{"compound": "oxygen vacancy near the interface of nitridation-treated SiO2 on the polar surfaces of 4H-SiC", "system": "2.0 Å into the amorphous SiO2 from interface 1, the Si face, (0001), of 4H-SiC against nitrided SiO2, at a site bonded to 2 Si", "method": "HSE06", "remark": "one site in one model; shallow levels aren't counted; the carrier is trapped on other atoms nearby; its rebonding leaves an atom further out short of a bond", "q at E_F = E_CBM (4H-SiC) [e]": 0.00}